Calculated properties

- VCoSi (P63mc), (11-20) surface, 3.9 Å film: r2SCAN workfunction 4.73 eV
- rhombohedral Mg4Pd3Au (R-3m), (11-20) facet, 11.2 Å film: GAM workfunction 3.94 eV
- orthorhombic TaVGe (Pnma), (010) facet, 5.1 Å film: r2SCAN+D3(BJ)-ATM workfunction 3.87 eV
- NiCu2Al2, (010) thin film, about 7 Å thick ({001} on the underlying tetragonal axes), with Ga for the outermost Al: PBEsol workfunction 4.58 eV
- dichromium boride, (010) thin film, about 7 Å thick, with Mo for the outermost Cr: MS0 (remark: doubtful) workfunction 3.52 eV
- rhombohedral CaScSe2 (R-3m), (10-10) facet, 5.7 Å film: PBEsol workfunction 3.41 eV
- orthorhombic YIrGa (Pnma), (001) facet, 7.7 Å film: SCAN+rVV10 workfunction 3.06 eV
- RbO2F2 (C2/m), (010) surface, 6.6 Å film: PBEsol (remark: doubtful: the cells may differ in a second way, such as a distortion that only some of them made, so their differences needn't come from the stated change) workfunction 5.63 eV